DFT results

## WMo [Cmmm, No. 65], cell parameters taken from TaMo
HSE06 results
calculated energy band gap: 0.00 eV

## SiGe5 [Imm2, No. 44]
PBEsol results
lowest zone-center optical phonon frequency (negative if imaginary): 76.66 cm^-1

## W3N2 [R-3c, No. 167]
r²SCAN results
average DOS within approximately ±0.2 eV of the Fermi level: 0.453 states/eV per atom

## IrCo [Fddd, No. 70]
HISS results
calculated energy band gap: 0.00 eV

## Zr2WS6 [C2/m, No. 12]
LDA results
average DOS within approximately ±0.2 eV of the Fermi level: 0.496 states/eV per atom

## W5Ag [Cmmm, No. 65]
HSE06 results
calculated energy band gap: 0.00 eV

## NaGaIn2Cl6 [R-3]
PBEsol results
electron band mass: 0.88 m_e

## TiPdGe [P-62m, No. 189]
AM05 results
enthalpy of formation: -0.75 eV/atom

## NaLiTa2S4 [P-3m1, No. 164], biaxial ε_∥ = -1.5%, (0001) plane
r²SCAN results
lowest zone-center optical phonon frequency (negative if imaginary): 46.25 cm^-1

## YNbSe4 [C2/c, No. 15], biaxial ε_∥ = -1%, (010) plane
HSE06 results
calculated energy band gap: 0.22 eV

## Ti2CrFe [Fm-3m]
MACE-MPA-0 (machine-learned potential) results
bulk elastic modulus: 189 GPa

## Hf3TaC2N2 [P4/mmm], on the lattice of Hf3ZrC2N2
r²SCAN results
average DOS within approximately ±0.2 eV of the Fermi level: 0.289 states/eV per atom

## Cs2SeI4 [I4/mmm, No. 139]
HSE06 results
calculated energy band gap: 2.57 eV

## K2Mg2Si2O7 [P-31m]
PBE0 results
calculated energy band gap: 7.78 eV

## Ca4TeSI2 [P2/m], on the lattice of Ba4TeSI2
HSE06 results
average DOS within approximately ±0.2 eV of the Fermi level: 0.357 states/eV per atom

## cadmium germanium diarsenide [P-4m2, No. 115]
LDA results
average DOS within approximately ±0.2 eV of the Fermi level: 0.165 states/eV per atom
average band velocity magnitude at E_F: 4.142 10⁵ m/s

## ThCr2Si2-type BaRu2As2 [I4/mmm, No. 139]
LDA results
average DOS within approximately ±0.2 eV of the Fermi level: 0.338 states/eV per atom

## SrClBr [R-3m, No. 166], +1% biaxial strain parallel to (11-20), zero out-of-plane strain
HSE06 results
calculated min. direct gap: 6.116 eV

## Y4AsS3 [I4/mmm, No. 139], cell parameters taken from Y4SbS3
r²SCAN results
electron-phonon resistivity at 300 K: 30.6 μΩ cm

## pseudobrookite-type dialuminium titanium pentaoxide, biaxial ε_∥ = +1.5%, (100) plane
r2SCAN+D3(BJ)-ATM results
calculated energy band gap: 3.53 eV

## AgCdAlTe3 [Cm, No. 8]
PBEsol results
Hill shear modulus: 15.64 GPa
polycrystalline Young's modulus (Hill): 42.17 GPa
Hill-averaged Poisson ratio: 0.348
longitudinal sound velocity v_l (polycrystalline): 3.471 km/s
transverse sound velocity v_t of the polycrystalline aggregate: 1.676 km/s

## Sc4InAl [P-6m2, No. 187]
SOGGA11 results
enthalpy of formation: -0.39 eV/atom

## Zr2VTiSi4 [Pm, No. 6]
r²SCAN results
enthalpy of formation: -0.72 eV/atom

## C15 Laves phase TaV2
SOGGA results
average DOS within approximately ±0.2 eV of the Fermi level: 1.529 states/eV per atom